First-principles data

Compound	Symmetry	Functional	Result
SnTiSe2Te2	P3m1	r2SCAN+D3(BJ)	calculated bandgap energy 0.00 eV
AlCu2Si	Fm-3m	HSE	heat of formation 0.16 eV atom⁻¹